Computed values

Crystal & Theory & Remark & Result \\
\hline
cubic FeNi$_3$(110) on cubic HfO$_2$(110) & r2SCAN+rVV10 & this method failed a lab check: work of separation & work of separation 2.68 J/m² \\
cubic LaSe(100) on cubic BaS(100) & r2SCAN+rVV10 & this method failed a lab check: work of separation & work of separation 0.450 J/m² \\
cubic ScNiBi(100) on cubic ScN(100) & r2SCAN+rVV10 & - & work of separation 1.22 J/m²; shortest distance across 1.87 Å; interface dipole 0.405 eV \\
CoSi/GaSb(100) & r2SCAN with HSE06 band edges & this method failed a lab check: a barrier's change between two contacts on one III–V crystal; this method failed a lab check: a barrier's change between two nitrides or other such compounds on Si or Ge & electron barrier 0.317 eV; hole barrier 0.220 eV \\